DFT results

formula	system	functional	remark	mean Bi–host bond distance with Bi in the 2nd atomic layer [angstrom]	mean Bi–host bond length in the third atomic layer (between the dimer rows) [angstrom]	average length of the Bi–host bonds in the third atomic layer, directly beneath a dimer row [angstrom]	average length of the Bi–host bonds in the fourth atomic layer, in the trough between dimer rows [angstrom]	average Bi–host bond length, fourth atomic layer, beneath a dimer row [angstrom]	average bond length between a Bi atom in the sixth atomic layer and its host neighbors [angstrom]
clean Si(001)-2x1, Ge top layer	neutral Bi atom on Si's site, 2.36 nm² supercell	r2SCAN+rVV10	the reference's carrier lies at the surface, so it depends on that one's depth	2.72	2.66	2.85	2.65	2.63	2.62